ScHf3S6 (C2/m) was studied in r²SCAN+rVV10, from the optical spectrum, where its Drude plasma frequency equals 4.36 eV. Within r²SCAN, from the optical spectrum, CsAu2 (Immm) is found to have a Drude plasma frequency of 4.20 eV. Within r²SCAN, from the optical spectrum, Li4Bi3 (I4/mmm) is found to have a Drude plasma frequency of 5.28 eV. Within r²SCAN, from the optical spectrum, CaZr3N4 (Pm-3m) is found to have a Drude plasma frequency of 6.17 eV. BiScS2 (C2/c) was studied in r²SCAN, from the optical spectrum, where its Drude plasma frequency equals 4.18 eV. Ca4ZrN3 (R-3m) was studied in r²SCAN, from the optical spectrum, where its Drude plasma frequency equals 3.08 eV. Within r²SCAN, from the optical spectrum, Ga7N6 (P3m1) is found to have a Drude plasma frequency of 2.52 eV. Within r²SCAN+rVV10, from the optical spectrum, In4S5 (C2/m) is found to have a Drude plasma frequency of 3.76 eV. Si15C16P (I-43m) was studied in r²SCAN, from the optical spectrum, where its Drude plasma frequency equals 3.14 eV. Within r²SCAN, from the optical spectrum, Mg3Zr12N16 (R-3m) is found to have a Drude plasma frequency of 2.25 eV. GaSn2Bi (I-42d) was studied in r²SCAN+rVV10, from the optical spectrum, where its Drude plasma frequency equals 1.54 eV. Li5MgHf18N24 (P-3m1) was studied in r²SCAN, from the optical spectrum, where its Drude plasma frequency equals 5.41 eV.